First-principles data

bare Pt(111), C atom (in C12H9Co2O6; bonded to O and Co; one of 2 alike) of reacted dicobalt hexacarbonyl tert-butylacetylene (split into C12H9Co2O6 (on Pt) and H (on Pt)), coverage 0.94 per nm²; RPBE ΔSCF on r2SCAN+rVV10 geometries (remark: not checked against measurements; other products may be lower); core-level C 1s binding-energy shift (relative to C bonded to O and Co in gaseous CCTBA, a mean over 6 such atoms, after adding the adsorbate-free surface's work function): -1.55 eV